When an In atom (with a share of the trapped electrons; neighbours O at 2.14, 2.15, 2.19 and 2.43 Å; nearest metal Zn at 2.61 Å; 1.64 Å from the defect) at an O vacancy (charge 0; the missing O was bonded to 1 In and 3 Zn; nearest metals Zn at 1.6 Å, In at 1.6 Å, Zn at 2.2 Å, Zn at 2.8 Å and In at 3.3 Å) in amorphous In-Zn oxide (In:Zn = 1:2) is calculated with r2SCAN meta-GGA (remark: such values missed their lab check, which had only other elements; a learned potential made the glass; it may ionize in a larger cell), the quadrupole coupling C_Q of ¹¹⁵In is -234 MHz and the field-gradient asymmetry η is 0.54.

When an In atom (bonded to 6 O at 2.03 to 2.35 Å) in amorphous In-Ga-Zn-O (In:Ga:Zn = 5:1:6) (defect-free, quenched sample 5) is calculated with HSE06 on r2SCAN geometries (remark: such values missed their lab check, which had only other elements; a learned potential made the glass), the quadrupole coupling C_Q of ¹¹⁵In is -226 MHz.

When an In atom (bonded to 5 O; to 6 O without the defect; 2.65 Å from the defect) at an O vacancy (charge +2; the missing O was bonded to 4 In; nearest metals In at 2.2 Å, In at 2.4 Å, In at 2.6 Å, In at 2.7 Å and In at 3.5 Å) in amorphous In-Ga-O with In:Ga = 2:1 is calculated with HSE06 on r2SCAN geometries (remark: such values missed their lab check, which had only other elements; a learned potential made the glass), the quadrupole coupling C_Q of ¹¹⁵In is -224 MHz.

When an In atom (bonded to 6 O; 3.50 Å from the defect) at interstitial H (charge -1; as H on metal; nearest metals Ga at 1.7 Å, In at 1.9 Å, Ga at 2.9 Å, Ga at 3.0 Å and In at 3.5 Å) in amorphous In-Ga-O with In:Ga = 1:1 is calculated with HSE06 on r2SCAN geometries (remark: such values missed their lab check, which had only other elements; a learned potential made the glass; usually not the lowest form at this charge), the quadrupole coupling C_Q of ¹¹⁵In is -295 MHz.

When an In atom (bonded to 4 O; 2.81 Å from the defect) at interstitial H (charge +1; as a hydroxyl; nearest metals Zn at 2.3 Å, Zn at 2.4 Å, In at 2.6 Å, In at 2.8 Å and In at 2.9 Å) in amorphous In-Zn-O with In:Zn = 1:3 is calculated with LAK on r2SCAN geometries (remark: such values missed their lab check, which had only other elements; a learned potential made the glass), the quadrupole coupling C_Q of ¹¹⁵In is 279 MHz.

We ran r2SCAN meta-GGA on an In atom (bonded to 6 O at 2.15 to 2.30 Å) in amorphous In-Zn oxide (In:Zn = 2:1) (defect-free, quenched sample 5) (remark: such values missed their lab check, which had only other elements; a learned potential made the glass) and found that its quadrupole coupling C_Q of ¹¹⁵In is 90 MHz and its field-gradient asymmetry η is 0.85.

We ran r2SCAN meta-GGA on an In atom (bonded to 6 O; 2.56 Å from the defect) at interstitial H (charge +1; as a hydroxyl; nearest metals Zn at 2.5 Å, In at 2.6 Å, Zn at 2.7 Å, Ga at 2.9 Å and Zn at 2.9 Å) in amorphous In-Ga-Zn-O (In:Ga:Zn = 2:1:1) (remark: such values missed their lab check, which had only other elements; a learned potential made the glass; includes a lasting rearrangement of the glass) and found that its quadrupole coupling C_Q of ¹¹⁵In is 188 MHz and its field-gradient asymmetry η is 0.72.

When an In atom (bonded to 5 O and 1 H; to 6 O without the defect; 2.38 Å from the defect) at an O vacancy holding two H (charge +2; as one H on metal and a hydroxyl; the missing O was bonded to 2 In and 2 Zn; nearest metals Zn at 1.8 Å, In at 2.4 Å, In at 2.4 Å, Zn at 2.8 Å and Zn at 3.6 Å) in amorphous In-Zn-O with In:Zn = 1:5 is calculated with HSE06 on r2SCAN geometries (remark: such values missed their lab check, which had only other elements; a learned potential made the glass), the quadrupole coupling C_Q of ¹¹⁵In is 244 MHz.

We ran LAK on r2SCAN geometries on an In atom (bonded to 6 O; 2.52 Å from the defect) at interstitial H (charge +1; as a hydroxyl; nearest metals Zn at 2.4 Å, Zn at 2.5 Å, In at 2.5 Å, Ga at 2.7 Å and In at 2.7 Å) in amorphous In-Ga-Zn-O (In:Ga:Zn = 2:1:3) (remark: such values missed their lab check, which had only other elements; a learned potential made the glass; includes a lasting rearrangement of the glass) and found that its quadrupole coupling C_Q of ¹¹⁵In is 74 MHz.

When an In atom (bonded to 5 O; 3.47 Å from the defect) at an O vacancy with one H 2.0 Å away (charge -1; as H on metal; the missing O was bonded to 3 In; the metals nearest to the vacant site are In at 1.7 Å, In at 1.7 Å, In at 2.2 Å, Ga at 3.6 Å and Ga at 3.6 Å) in amorphous In-Ga-Zn oxide (In:Ga:Zn = 3:1:2) is calculated with LAK on r2SCAN geometries (remark: such values missed their lab check, which had only other elements; a learned potential made the glass; metals trap two of the electrons, and in HSE06 such forms are almost never as stable as charge +1), the quadrupole coupling C_Q of ¹¹⁵In is 162 MHz.

When an In atom (with a share of the trapped electrons; neighbours O at 2.16, 2.19, 2.27 and 2.32 Å; nearest metal In at 2.99 Å; 2.04 Å from the defect) at an O vacancy holding one H (charge -1; as H on metal; the missing O was bonded to 4 In; nearest metals In at 2.0 Å, In at 2.0 Å, In at 2.5 Å, In at 2.5 Å and Zn at 3.4 Å) in amorphous In-Ga-Zn-O (In:Ga:Zn = 10:1:1) is calculated with LAK on r2SCAN geometries (remark: such values missed their lab check, which had only other elements; a learned potential made the glass; it may ionize in a larger cell; metals trap two of the electrons, and in HSE06 such forms are almost never as stable as charge +1), the quadrupole coupling C_Q of ¹¹⁵In is -210 MHz and the field-gradient asymmetry η is 0.30.

When an In atom (bonded to 5 O; 3.28 Å from the defect) at an O vacancy holding one H (charge -1; as H on metal; the missing O was bonded to 1 In, 1 Ga and 1 Zn; nearest metals Ga at 1.5 Å, Zn at 1.7 Å, In at 2.3 Å, Zn at 3.0 Å and Zn at 3.3 Å) in InGaZnO4 in a low-density amorphous state at 5.24 g/cm³ is calculated with LAK on r2SCAN geometries (remark: such values missed their lab check, which had only other elements; a learned potential made the glass; it may ionize in a larger cell; metals trap two of the electrons, and in HSE06 such forms are almost never as stable as charge +1), the quadrupole coupling C_Q of ¹¹⁵In is -154 MHz.

We ran HSE06 on r2SCAN geometries on an In atom (bonded to 6 O; 2.61 Å from the defect) at interstitial H (charge -1; as a hydroxyl; nearest metals In at 2.5 Å, In at 2.6 Å, In at 2.6 Å, In at 2.8 Å and In at 2.9 Å) in amorphous In-Zn-O with In:Zn = 5:1 (remark: such values missed their lab check, which had only other elements; a learned potential made the glass; it may ionize in a larger cell; metals trap two of the electrons, and in HSE06 such forms are almost never as stable as charge +1) and found that its quadrupole coupling C_Q of ¹¹⁵In is -125 MHz.

When an In atom (bonded to 5 O; 3.75 Å from the defect) at an O vacancy (charge 0; the missing O was bonded to 4 In; nearest metals In at 2.0 Å, In at 2.1 Å, In at 2.5 Å, In at 2.7 Å and Ga at 3.4 Å) in amorphous In-Ga-Zn oxide (In:Ga:Zn = 4:1:1) is calculated with r2SCAN meta-GGA (remark: such values missed their lab check, which had only other elements; a learned potential made the glass), the quadrupole coupling C_Q of ¹¹⁵In is -231 MHz and the field-gradient asymmetry η is 0.85.

When an In atom (bonded to 5 O; to 6 O without the defect; 3.95 Å from the defect) at interstitial H (charge -1; as H on metal; nearest metals Zn at 1.9 Å, In at 1.9 Å, Zn at 2.2 Å, Zn at 2.5 Å and Zn at 3.2 Å) in amorphous In-Ga-Zn-O (In:Ga:Zn = 1:1:4) is calculated with LAK on r2SCAN geometries (remark: such values missed their lab check, which had only other elements; a learned potential made the glass; usually not the lowest form at this charge; includes a lasting rearrangement of the glass), the quadrupole coupling C_Q of ¹¹⁵In is 172 MHz.

When an In atom (bonded to 5 O; to 6 O without the defect; 2.49 Å from the defect) at an O vacancy (charge 0; the missing O was bonded to 1 In and 2 Ga; nearest metals Ga at 1.6 Å, Ga at 1.8 Å, In at 2.5 Å, Ga at 3.0 Å and Zn at 3.2 Å) in amorphous In-Ga-Zn-O (In:Ga:Zn = 1:3:2) is calculated with r2SCAN meta-GGA (remark: such values missed their lab check, which had only other elements; a learned potential made the glass), the quadrupole coupling C_Q of ¹¹⁵In is -371 MHz and the field-gradient asymmetry η is 0.52.